{"formula": "ditungsten carbide (W2C)", "sg": "P-31m, No. 162", "case": "F diffusing interstitially, in the (001) plane, along the fastest axis", "xc": "PBEsol + harmonic transition-state theory on rescaled r2SCAN geometries and vibrations", "remark": "not checked against measurements; most of the impurity would be trapped at vacancies, so a measured diffusivity would be lower; reaching this path from the most stable site may cost more", "log10 of the diffusion coefficient in m²/s at 100 °C": -20.7, "log10 of the diffusion coefficient in m²/s at 400 °C": -14.4, "log10 of the diffusion coefficient in m²/s at 800 °C": -11.5, "effective activation energy of diffusivity, −kB d(ln D)/d(1/T), at 400 °C [eV]": 1.04, "log10 D0 (D0 in m²/s, T = 400 °C)": -6.6}
{"formula": "a bilayer of MoSiGeN4 (N-Si-N-Mo-N-Ge-N from the bottom) on MoSiGeN4 (N-Ge-N-Mo-N-Si-N from the bottom) in AbBcBbA BcCaCcB stacking", "case": "sites lettered from the bottom, anions in capitals", "xc": "rev-vdW-DF2 with spin-orbit coupling", "remark": "not checked against measurements", "V_top − V_bottom (mean electrostatic potential at each layer's atoms) [mV]": 161.3}
{"formula": "purple plague (AuAl2)", "sg": "Fm-3m, No. 225", "case": "vacancy-mediated migration of W, at an Al lattice site with a paired Al vacancy, rich limits bounded by the pure elements or by spontaneously forming vacancies, no competing compounds included", "xc": "r²SCAN", "remark": "this method missed its lab check; diffusion in real samples may be far faster", "Ea for diffusion, equilibrium cv, Au-rich [eV]": 2.59, "Ea for diffusion, equilibrium cv, Al-rich [eV]": 3.32}
{"formula": "bare TiN(100)", "case": "ordered monolayer of the sulfonic acid C10H5F17O3S (R-SO3H → RSO3* + ½ H2, R = 1H,1H,2H,2H-perfluorodecyl), 2.8 molecules per nm², 1 per cell", "xc": "rev-vdW-DF2", "remark": "this kind of calculation missed its lab check; such changes were mostly too negative", "work-function modification Δϕ due to the coating [eV]": 1.47}
{"formula": "zirconium adatom on a free-standing trigonal-prismatic (2H) MoTe2 monolayer", "xc": "r2SCAN+rVV10", "remark": "the same atoms are lower as another defect; such values missed their lab check", "ε(+2/+1) − Ev [eV]": -0.04, "Ec − ε(+2/+1) [eV]": 1.21, "ε(+2/+1) vs. vacuum [eV]": -5.11, "ε(+1/0) − Ev [eV]": 0.77, "Ec − ε(+1/0) [eV]": 0.40, "ε(+1/0) vs. vacuum [eV]": -4.30}
{"formula": "magnesium oxide (MgO)", "sg": "Fm-3m, No. 225", "case": "O-site N paired with O-site N (NO–NO), charge +2, S = 1, approximately D2h symmetry", "xc": "PBEsol on HSE06 geometries", "combined contribution of all magnesium atoms to the net spin magnetisation [electrons]": 0.22, "combined contribution of all nitrogen atoms to the net spin magnetisation [electrons]": 1.62, "combined contribution of all oxygen atoms to the net spin magnetisation [electrons]": 0.17}
{"formula": "SiH2Cl2 on the Si-terminated (10-12) surface of NbSi2 precovered with 16.9 Nb/nm²", "case": "in-plane cell area 1.53 nm²", "xc": "optB88-vdW//rev-vdW-DF2", "remark": "the same calculation in rev-vdW-DF2 missed its lab check on clean surfaces; the surface itself rearranges; an adsorbed state may be short-lived; it may split as it lands; the layer has a lower arrangement that the search missed; the layer is metastable", "energy of adsorption (negative = exothermic) [eV]": -3.09}
{"formula": "nickel monosilicide (NiSi)", "sg": "Pnma, No. 62", "case": "Ni-site Bi (BiNi)", "xc": "optB86b-vdW on r2SCAN geometries", "remark": "not checked against measurements", "defect formation energy of dissolved Bi, chemical potentials fixed by bulk Bi and bulk Ni [eV]": 6.11}